{"compound": "methyl-terminated amorphous SiO2 with residual OH (2.8 Si-CH3 and 1.4 OH per nm²), a model of SiOCH", "system": "(2,4-dimethylpentadienyl)(ethylcyclopentadienyl)ruthenium adsorbed on a full inhibitor layer of bis(dimethylamino)dimethylsilane (bound by SiMe2(NMe2)2 + H* → SiC4H12N* + C2H7N; 0.7 per nm²), slab cell with a surface area of 1.45 nm²", "method": "rev-vdW-DF2//r²SCAN+rVV10", "remark": "not checked against measurements; one patch of a glass that a learned potential made; the slab may have a lower form", "molecular adsorption energy, E(surface + molecule) − E(surface) − E(molecule) [eV]": -0.66}
{"compound": "amorphous Si3N4 with 4.3 NH2 and 4.3 NH per nm²", "system": "bis(ethylcyclopentadienyl)ruthenium adsorbed on a full inhibitor layer of trichloro(propyl)silane (bound by Si(nPr)Cl3 + H* → SiC3H7Cl2* + HCl; 2.6 per nm²), 1.16 nm² cell", "method": "r²SCAN+rVV10", "remark": "not checked against measurements; one patch of a glass that a learned potential made; the slab has a lower form", "molecular adsorption energy, E(surface + molecule) − E(surface) − E(molecule) [eV]": -0.85}
{"compound": "Ru(0001), with a quarter layer of O in hcp hollows (2×2)", "system": "(dimethylamino)trimethylsilane adsorbed, 1.01 nm² cell", "method": "RPBE//r²SCAN+rVV10", "remark": "not checked against measurements", "molecular adsorption energy, E(surface + molecule) − E(surface) − E(molecule) [eV]": 0.75}
{"compound": "clean (110) facet of W", "system": "bis(ethylbenzene)molybdenum adsorbed on a full inhibitor layer of pyridine (bound by pyridine → C5H4N* + ½ H2; 4.7 per nm²), slab cell with a surface area of 1.48 nm²", "method": "rev-vdW-DF2//r²SCAN+rVV10", "remark": "not checked against measurements; a structure isn't fully relaxed", "molecular adsorption energy, E(surface + molecule) − E(surface) − E(molecule) [eV]": -0.65}